Q: What does DFT-r2SCAN give for MgTi3CN3 (Pm-3m)?
A: The volume per atom is 9.6 Å^3/atom.

Q: What does DFT-r2SCAN give for HgAl2(PO4)2 (I-42m)?
A: The volume per atom is 19.1 Å^3/atom.